Computed values

## InAl₅P₃Sb₃ [P3m1], (0001)-plane biaxial strain: +0.8%
mBEEF results
calculated minimum direct band gap: 0.152 eV

## Nb₂ZrSeTe₅ [P3m1], (0001)-plane biaxial strain: -2.4%
vdW-DF-cx results
mean density of states in a window of roughly ±0.2 eV centred on E_F: 0.681 states/eV per atom

## Al2SeSCl2 [Pm], -2.4% uniaxial strain along [010]
G0W0+BSE results
50th-percentile optical transition energy: 8.602 eV

## Ga₂CrTeO₈ [Cmmm], ε_biax = +2.4% in the (001) plane, all other strains zero
GGA-PBEsol results
mean density of states in a window of roughly ±0.4 eV centred on E_F: 0.193 states/eV per atom
spin polarization near the Fermi level: 89.34 %
maximum spin magnetic moment on a single atom: 1.980 μB
mean biaxial stress (tension positive): 9.023 GPa